DFT results

Task: estimate the rev-vdW-DF2 result for the reaction MoCp(CO)2* → MoCp(CO)* + CO* on Mo(111) (remark: the saddle has no imaginary mode on a rigid slab).
Answer: Mo-C distance in the transition state (breaking bond) 2.62 Å, net Bader charge on the adsorbate in the transition state -2.41 e and zero-point correction to the forward barrier -0.01 eV